Computed values

Q: What does RPBE give for diffusion of the Si vacancy along the coincidence interface of B20 CoSi(001) with Ti(0001) (6:15 surface unit cells, twist angle 0°, in-plane strain in Ti of 3.4% and -0.5%) (remark: the same calculation in r2SCAN missed its lab check; an idealized interface; metastable, as the host can rebuild around the defect; not relaxed in its magnetic state; the interface was relaxed in a higher electronic state)?
A: The segregation energy of the defect from the CoSi lattice interior (negative = trapped at the boundary) is -0.67 eV.

Q: What does RPBE give for diffusion of the Co vacancy along the coincidence interface of B20 CoSi(001) with TiN(001) (domain-matched at 4:9 surface unit cells, 0° twist, TiN carrying strains of -2.4% and -2.4%) (remark: the same calculation in r2SCAN missed its lab check; an idealized interface; not relaxed in its magnetic state; the interface was relaxed in a higher electronic state)?
A: The segregation energy of the defect from the CoSi lattice interior (negative = trapped at the boundary) is -0.10 eV.